At the r²SCAN+rVV10 level, a surface Hf atom (bonded to 6 O, and to Cl of the adsorbate; 1.3 Å below the adsorbate-free surface's top heavy atom; one of 2 alike) beside reacted SiH3Cl (split into SiH3 (on O) and Cl (on Hf)) on clean monoclinic HfO₂(1̄11) slab (surface concentration Γ = 0.76 nm⁻²) (remark: other products may be lower) shows a shortest Hf–O bond length of 2.05 Å, a maximum Hf–O bond length of 2.21 Å and an interatomic distance of the Hf-Cl bond (substrate to adsorbate) of 2.54 Å.